Calculated properties

compound	space group	system	method	remark	result
amorphous In-Ga oxide (In:Ga = 2:1)	-	O atom (neighbours Ga at 1.93 Å (which has 6 O), Ga at 2.02 Å (5 O), In at 2.22 Å (6 O), In at 2.23 Å (6 O); 3.0 Å from the defect) at an O vacancy (charge +2; the missing O was bonded to 2 In and 1 Ga; nearest metals Ga at 2.0 Å, In at 2.2 Å, In at 2.6 Å, In at 3.0 Å and Ga at 3.4 Å), 1 eV broadening, energy scale calibrated to ZnO's measured peak	r2SCAN with a full core hole	not checked against measurements; a learned potential made the glass	O K-edge absorption intensity at the top of peak 1 of 3 (as a cross section) 0.75 Mb; O K-edge XANES peak height (absolute cross section, 2nd of 3 peaks) 0.78 Mb; σ<sub>peak</sub> (O K-edge XAS, peak 3 of 3) 1.14 Mb
AlN:P (wurtzite, 2.08% of anion sites substituted)	-	stress-free, Al48PN47 cell, uniform polarization reversal through the layered hexagonal structure	r2SCAN+rVV10	not checked against measurements	ferroelectric switching barrier 245.4 meV per formula unit; energy difference between the reversed and initial states at fixed dopant positions 0.0 meV per formula unit; P<sub>s</sub> = ΔP/2 along the c axis 133.5 μC/cm²
single adsorbed cobalt atom on (111)-oriented aluminum strained 1.5% in biaxial tension	-	-	transition-state theory on PBEsol	not checked against measurements; the adatom is metastable, as it's lower once it enters or rearranges the surface; functionals disagree on its spin; the prefactor is assumed, and may be tenfold off	rate constant k<sub>hop</sub>(25 °C) per path, easiest direction 41000 s⁻¹; rate constant k<sub>hop</sub>(100 °C) per path, easiest direction 2.3e+06 s⁻¹; rate constant k<sub>hop</sub>(250 °C) per path, easiest direction 2.4e+08 s⁻¹; rate constant k<sub>hop</sub>(400 °C) per path, easiest direction 3.3e+09 s⁻¹
Fe(CO)<sub>3</sub> + H<sub>2</sub>O dissociation channel of the isolated Fe(CO)<sub>3</sub>(OH<sub>2</sub>) molecule	-	-	CCSD(T)//ωB97X-D3(BJ)	not checked against measurements; some of this molecule's thresholds have a large triples correction; spin-contaminated	bond strength (BDE, 0 K) 0.89 eV
Si-I	-	Mn<sub>i</sub>-Au<sub>Si</sub>, net spin 4 μB at charge 0 and 5 μB at charge -1	r2SCAN + one-dimensional multiphonon theory with HSE06 coupling	the carrier changes its orbital on the way; other routes probably dominate; such values missed their lab check badly, and real capture can be far faster	direct nonradiative multiphonon electron capture cross section at T = 300 K, initial charge state 0 1.5e-16 cm²
indium gallium oxide (amorphous, 1 In per 2 Ga)	-	O atom (bonded to 3 Ga; to 1 In and 3 Ga without the defect; 3.42 Å from the defect) at an O vacancy (charge +2; the missing O was bonded to 3 In and 1 Ga; nearest metals Ga at 2.3 Å, In at 2.3 Å, In at 2.4 Å, In at 2.7 Å and Ga at 2.9 Å)	DFT (r2SCAN)	such values missed their lab check; a learned potential made the glass	¹⁷O NMR quadrupolar coupling parameter C_Q 4.07 MHz; quadrupolar asymmetry parameter η<sub>Q</sub> 0.38
Ni substituting for Co at the coincidence interface of Si-terminated CoSi<sub>2</sub>(111) with β-Si<sub>3</sub>N<sub>4</sub>(0001)	-	one solute atom per 0.49 nm², matched at 4:1 surface cells, rotated by 0°, Si3N4 strained by -1.2% and -1.2%	DFT (r2SCAN)	this method missed its lab check; an idealized interface, with no sites tried inside the Si3N4; depends on the coverage, as the cell is narrow; the fracture surfaces are metastable	solute-induced change in the work of separation per solute atom in the Rice-Wang model, solute on the CoSi<sub>2</sub> side after fracture (negative = embrittling) -0.02 eV; solute-induced change in the work of separation per unit area, with the solute left on the CoSi<sub>2</sub> fracture surface -0.01 J m⁻²
gaseous GaC6H16NO in the saturated vapor over solid Ga2(C2H6NO)2(Et)4 (C2H6NO has SMILES NCC[O-])	-	molecular crystal, space group P21/c, 2 formula units per primitive cell, hypothetical packing copied from the Al analogue	r2SCAN+rVV10//rev-vdW-DF2	the same calculation in rev-vdW-DF2 missed its lab check on differences between like compounds; melting and decomposition are ignored; the molecule's bonding changes as it leaves the crystal	mole fraction at the temperature giving a vapor pressure of 1 Torr 0.25
Zn-substituted polar orthorhombic Hf<sub>0.5</sub>Zr<sub>0.5</sub>O<sub>2</sub> with Zn on 3.12% of cation sites and 1.56% of the O sites vacant to compensate it	-	(001) film at +2% biaxial strain, one quasi-random Zr16Hf15ZnO63 cell, uniform polarization reversal with the polar and spacer layers swapping roles	DFT (r2SCAN)	the same calculation in r2SCAN+rVV10 missed its lab check; real films switch at far lower fields	forward intrinsic coercive field (maximum-slope estimate from the switching path) 24.9 MV/cm; backward intrinsic coercive field (maximum-slope estimate from the switching path) 21.7 MV/cm
ZrN	Fm-3m	cleavage fracture on (111) planes, cut between atomic planes 1.32 Å apart, with N outermost on one side and Zr on the other	DFT (r2SCAN)	r2SCAN probably overstates the clean faces' magnetism	tensile stress across the cleavage plane when rigidly opened by 0.15 Å 22.8 GPa; tensile stress across the cleavage plane when rigidly opened by 0.3 Å 38.5 GPa; tensile stress across the cleavage plane when rigidly opened by 0.45 Å 48.2 GPa; tensile stress across the cleavage plane when rigidly opened by 0.6 Å 53.2 GPa; tensile stress across the cleavage plane when rigidly opened by 0.75 Å 54.7 GPa; tensile stress across the cleavage plane when rigidly opened by 0.8 Å 54.5 GPa
the reaction CH3* → CH2* + H* on Ir(211) precovered with 8.2 CH3 per nm²	-	1.09 nm² cell	harmonic transition-state theory on optB88-vdW//rev-vdW-DF2	the same calculation in rev-vdW-DF2 missed its lab check on clean surfaces' barriers; the layer rearranges into a higher form than its reference, and a lower one may exist; the barrier may be too high, as the path starts above the reactants' lowest state	log₁₀(k_−1/s⁻¹), reverse step, per site with θ = 1 for each reacting adsorbate, T = 300 °C 7.6
gallium zinc oxide (amorphous, 5 Ga per 1 Zn)	-	Zn atom (bonded to 4 O; 3.20 Å from the defect) at an O vacancy holding two H (charge 0; as two H on metals; the missing O was bonded to 3 Ga; nearest metals Ga at 1.7 Å, Ga at 1.9 Å, Ga at 2.1 Å, Zn at 2.9 Å and Ga at 3.0 Å)	LAK on r2SCAN geometries	such values missed their lab check; a learned potential made the glass	⁶⁷Zn quadrupole coupling constant (C_Q) -23.1 MHz